Calculated properties

Crystal & Symmetry & Functional & Remark & Mean distance d_avg of the 8 nearest atoms from the Sb site [Å] \\
\hline
BiSbTe4 & C2/m & DFT-r2SCAN & - & 3.368 \\
Sb2FeNiS2 & Pm & DFT-PBE & doubtful & 2.903 \\